Calculated properties

Within r2SCAN+rVV10, a gain peak (mostly the Si-O stretch of O bonded to Hf and Si) in the infrared difference spectrum (after less before, reacting groups only, field normal to the surface, 20 cm-1 line width) of the step O-H* + (O)2Hf(NEtMe)2* → (O)3Hf(NEtMe)* + HNEtMe (earlier: Hf(NEtMe)4 binds at O-H and loses NEtMe as HNEtMe, then the grafted group loses NEtMe as HNEtMe to another O-H) on amorphous SiO<sub>2</sub> surface carrying 4.1 × 10¹⁴ OH/cm² (supercell cross-section 1.5 nm²) (remark: such values missed their lab check in r2SCAN+rVV10; one small patch, and a learned potential made the glass; the product may have lower forms) is found to have a harmonic wavenumber of 1081 cm-1.
Within r2SCAN+rVV10, the band of the Si-H stretch of SiH bonded to B, C and two Si (one mode per cell) at the reacting site after the step BH3(g) → BH2* + H* (at the two atoms of one dimer (bare Si and bare C)) on adsorbate-free Si(001)-(2x1) (supercell cross-section 2.4 nm²) (remark: the product may have lower forms) is found to have a harmonic wavenumber of 2098 cm-1, an anharmonic wavenumber (Morse estimate) of 2018 cm-1 and a harmonic wavenumber with D in place of H of 1508 cm-1.
Within PBEsol, the band of the antisymmetric W-F stretch of F bonded to W (mixed with the Ga-O stretch of OH bonded to Ga and In; 2 modes per cell) at the reacting site after the step O-H* + O-WF5* → (O)2WF4* + HF (earlier: WF6 binds at O-H and loses F as HF) on amorphous InGaZnO<sub>4</sub> surface carrying 6.9 × 10¹⁴ OH/cm² (supercell cross-section 1.2 nm²) (remark: such values missed their lab check in r2SCAN+rVV10; one small patch, and a learned potential made the glass; the product may have lower forms) is found to have a harmonic wavenumber (intensity-weighted mean) of 539 cm-1.
Within rev-vdW-DF2, the band of the rock of CH3 bonded to Si (mixed with the antisymmetric Si-C stretch of CH3 bonded to Si; the lower in wavenumber of 2 such; 2 modes per cell) at the reacting site after the step O-H* + SiMe3(NMe2) → O-SiMe3* + HNMe2 on AlN(10-10), with one OH on each top Al and one H on each top N (0.9 nm² cell) (remark: the product may have lower forms) is found to have a harmonic wavenumber (intensity-weighted mean) of 734 cm-1.
The band of the O-H stretch of hydrogen-bonded OH bonded to two Al (2 modes per cell) at the reacting site before the step O-H* + HfBr4 → O-HfBr3* + HBr on hydroxylated α-Al<sub>2</sub>O<sub>3</sub>(0001) slab bearing 15.3 bridging OH per square nanometer of surface (supercell cross-section 1.4 nm²) was studied in PBEsol (remark: such values missed their lab check in r2SCAN+rVV10), where its harmonic wavenumber (intensity-weighted mean) equals 3402 cm-1.
Within PBEsol, the band of the in-plane vibration of H bonded to three Mo (the lower in wavenumber of 2 such; one mode per cell) at the reacting site after the step SiHMe3 → SiMe3* + H* on bare molybdenum (110) substrate (supercell cross-section 1.1 nm²) (remark: such values missed their lab check in r2SCAN+rVV10; the product may have lower forms) is found to have a harmonic wavenumber of 799 cm-1.
Within r2SCAN+rVV10, the band of the umbrella of CH3 bonded to N (mixed with the antisymmetric deformation of CH3 bonded to N; one mode per cell) at the reacting site after the step SiMe3(NMe2) → SiMe3* + NMe2* on clean β-Si<sub>3</sub>N<sub>4</sub>(0001) slab (supercell cross-section 1.5 nm²) (remark: such values missed their lab check in r2SCAN+rVV10; the product may have lower forms) is found to have a harmonic wavenumber of 1470 cm-1.
The band of the bend of OH bonded to two Hf (the highest in wavenumber of 4 such; one mode per cell) at the reacting site before the step O-H* + HfCl4 → O-HfCl3* + HCl on amorphous HfO<sub>2</sub> surface carrying 6.7 × 10¹⁴ OH/cm² (supercell cross-section 1.2 nm²) was studied in r2SCAN+rVV10 (remark: such values missed their lab check in r2SCAN+rVV10; one small patch, and a learned potential made the glass), where its harmonic wavenumber equals 929 cm-1 and its harmonic wavenumber with D in place of H equals 690 cm-1.